Compound	Space group	Case	Method	Remark	Result	observed
hexagonal molybdenum phosphide	P6<sub>3</sub>/mmc	-	DFT-HSE06	-	ΔE<sub>f</sub> -0.68 eV/atom	-
NiAs-type aluminum arsenide	P6<sub>3</sub>/mmc	-	DFT-HSE06	-	ΔE<sub>f</sub> -0.33 eV/atom	AlAs (zincblende, F-43m): formation enthalpy -116.3 kJ/mol (300 K)
Ag4SbBi	F-43m	-	rev-vdW-DF2	doubtful: it includes the strain energy of another functional's geometry	ΔE<sub>f</sub> 0.08 eV/atom	-
tetragonal AuCuRb<sub>2</sub>C<sub>4</sub>	P4/mmm	m/n superlattice, m = 2, n = 2	DFT-PBEsol	-	cell volume per atom 25.1 Å^3/atom	-
tetragonal ZnAuPtPd	P4/mmm	m/n superlattice, m = 2, n = 2	DFT-r2SCAN	-	ΔE<sub>f</sub> -0.32 eV/atom	-
HgRu2P	Cmcm	-	DFT-r2SCAN	-	ΔE<sub>f</sub> -0.19 eV/atom	-
rhombohedral ZnMgC<sub>2</sub>N<sub>4</sub>	R-3m	m/n superlattice, m = 1, n = 1	LC-ωPBE	-	calculated bandgap energy 9.58 eV	-
Au4In4SnBi	P3m1	2 + 2 superlattice	SevenNet-l3i5 (machine-learned potential)	-	ΔE<sub>f</sub> -0.07 eV/atom	-